Computed values

formula	symmetry	functional	result
Ti2W7	P-3m1, #164	SCAN	density of states within about 0.2 eV of the Fermi level 0.716 states/eV per atom
PbP	P-3m1, #164	DFT-LDA	density of states within about 0.2 eV of the Fermi level 0.536 states/eV per atom; mean Fermi velocity 8.124 10⁵ m/s
Cr3Sn	Pm-3n	v2-sregTM	density of states within about 0.2 eV of the Fermi level 0.970 states/eV per atom
Zr3Nb3Ge2Si	P-62m	DFT (PBEsol)	density of states within about 0.2 eV of the Fermi level 0.709 states/eV per atom